Computed values

formula; symmetry; system; theory; remark; result
monoclinic HfO2; P21/c; Nb on Hf's site next to Si on Hf's site, net spin 1 μB at charge -2 and 2 μB at charge -3; HSE06; "may be a broken-symmetry spin state; the pair isn't bound at some charges"; "transition level above valence band (-2/-3) 5.23 eV; transition level below conduction band (-2/-3) 0.49 eV"
palladium monosilicide (PdSi); Pnma, orthorhombic; freestanding 0.52-nm-thick (010)-oriented thin film, 3-layer slab at 300 K, current in the [100] direction, from site projections within atomic spheres; r2SCAN; -; "share of the ballistic conductance (layer 1 from the top, Pd/Si) 35.5 %; share of the ballistic conductance (layer 2 from the top, Pd/Si) 29.0 %"
transition state of the gas-phase silylation MoO2(acac)2 + SiHCl3 → MoO2(SiCl3)(acac) + Hacac; -; "singlet path; Hacac: acetylacetone (enol), acac: acetylacetonate"; ωB97X-D3(BJ); -; "H-O distance (forming bond) 1.26 Å; H-O Mayer bond order (forming bond) 0.34"
a Si dangling bond (backed by one Ge, one O and one Si) near the interface of HfO2/SiO2 on Si0.5Ge0.5(001) strained to Si; -; 0.7 Å into the Si0.5Ge0.5 from interface 1, the upper (001) face of Si0.5Ge0.5 against SiO2, total charge +1, reaction: Si-H + H on an anion → bare Si + H2; HISS + transition-state theory with a kT/h prefactor; "one path at one site in one model; the same calculation in HSE06 missed its lab check"; "log10 of the zero-point-corrected forward rate per second (at 125 °C) 10.0; log10 of the zero-point-corrected forward rate per second (at 400 °C) 11.4; log10 of the zero-point-corrected reverse rate per second (at 125 °C) 9.3; log10 of the zero-point-corrected reverse rate per second (at 400 °C) 11.0"
β-Si3N4(0001) carrying OH at 6.0 per nm² and NH at 6.0 per nm², with 2.0 OH per nm² converted to Br; -; reaction OH(surface) + 1/2 Br2(g) → Br(surface) + 1/2 O2(g) + 1/2 H2(g), 1.50 nm^2 surface supercell; RPBE//r2SCAN+rVV10; "not checked against measurements; the starting surface has a lower form"; mean reaction energy (from zero up to this coverage) 2.23 eV
cyclo[C(CH2)CHCHCHCH] adsorbed on Hf/N-terminated HfN(100); -; -; detailed balance with unit sticking on optB88-vdW//rev-vdW-DF2; the same calculation in rev-vdW-DF2 missed its lab check on binding energies; "log10 of the desorption rate constant in s⁻¹ (200 °C) -18.8; log10 of the desorption rate constant in s⁻¹ (300 °C) -12.5; log10 of the desorption rate constant in s⁻¹ (400 °C) -8.1"
amorphous oxide with a metal composition of In:Ga:Zn = 1:1:4; -; "Zn atom (bonded to 4 O; 3.07 Å from the defect) at an O vacancy holding two H (charge +2; as one H on metal and a hydroxyl; the missing O was bonded to 2 In and 2 Zn; nearest metals In at 1.9 Å, Zn at 2.1 Å, Zn at 2.2 Å, Ga at 3.1 Å and In at 3.2 Å)"; r2SCAN; "not checked against measurements; a learned potential made the glass; without the cell's charged background, about 0.2 eV higher per unit of positive charge; with the core hole its sign may differ"; "initial-state Zn 1s binding-energy shift (relative to its element's mean in the defect-free film) -0.06 eV; initial-state Zn 1s binding-energy shift (relative to the same atom without the defect) 0.00 eV"
bare InAs(110) surface; -; reaction TiCl4 → TiCl3* + Cl* (dissociative adsorption), periodic surface cell, 1.57 nm²; transition-state theory on HSE06-D3(BJ)//r2SCAN+rVV10; r2SCAN+rVV10 missed its lab check on barriers; "log10 of the rate constant of crossing the barrier in s⁻¹ (from the adsorbed state, 100 °C) 10.1; log10 of the rate constant of crossing the barrier in s⁻¹ (from the adsorbed state, 200 °C) 10.6; log10 of the rate constant of crossing the barrier in s⁻¹ (from the adsorbed state, 300 °C) 11.0; log10 of the rate constant of crossing the barrier in s⁻¹ (from the adsorbed state, 400 °C) 11.3"
gallium(III) arsenide (GaAs); -; complex formed by Ga on the As site and a N dopant on an As site, charge +1, spin 1/2, about C1 symmetry, nucleus: As with 4 Ga at 2.44 to 2.54 Å, 3.83 Å from the atom with the most spin; HSE06; -; "quadrupole coupling eQVzz/h of ⁷⁵As 26.1 MHz; field-gradient asymmetry η 0.43; net spin on the atom (in its Voronoi cell) 0.053 electrons; net s spin on the atom (in its PAW sphere) 0.002 electrons; net p spin on the atom (in its PAW sphere) 0.029 electrons; net d spin on the atom (in its PAW sphere) 0.001 electrons"
tetragonal PbTiO3; P4mm; interstitial Mn; DD-RSH-CAM; "a lower state may be missing; less sure for a partly filled d or f shell; this method missed its lab check"; "transition level above valence band (+3/+2) 2.60 eV; transition level below conduction band (+3/+2) 1.26 eV; transition level above valence band (+2/+1) 2.94 eV; transition level below conduction band (+2/+1) 0.92 eV"
partially F-terminated AlN(0001) (three F to every four top Al atoms); -; C atom (bonded to 2 O and C) of intact adsorbed acetic acid, adsorbed at an areal density of 1.00/nm²; r2SCAN ΔSCF on r2SCAN+rVV10 geometries; "its lab check passed, but had no case like this; the slab has an unscreened polarization field; the slab's own field lowers the top's lines by roughly 0.55 eV against the substrate's; a bond of the surface opens; less sure, as electrons probably drifted into a level that the hole pulls down"; core-level C 1s binding energy (from the vacuum level of the adsorbate-free surface, calibrated to one measured line) 296.66 eV
ordered Hf0.5Zr0.5O2; Cmmm, orthorhombic; Ce dopant on a Hf site; HSE06; not checked against measurements; emission width at 300 K (hole capture at charge -1) 0.74 eV